Computed values

Compound & Space group & System & Method & Remark & Result \\
\hline
Si & - & Bi–Bi complex (Bi_Si–Bi_Si), net spin 1 μB at charge +1 and 0 μB at charge 0 & HISS & one charge is never the lowest (negative U); it has rearranged away from the named sites; the pair isn't bound at some charges; one vibration describes it poorly; from an extrapolated curve; such values missed their lab check & Huang Rhys factor (charge 0, from the geometry of charge +1) 42 \\
quartz (SiO₂) & P3₂21 & Mg–vacancy complex (Mg_Si–V_O), net spin 0 μB at charge 0 and 1 μB at charge -1, in a metastable form at charge -1 & HISS & one vibration describes it poorly; such values missed their lab check & Huang Rhys factor (charge 0, from the geometry of charge -1) 89; effective phonon energy (charge 0, along the 0/-1 configuration coordinate) 32 meV; effective phonon energy (charge -1, along the 0/-1 configuration coordinate) 17 meV; emission width at 0 K (hole capture at charge -1) 0.54 eV \\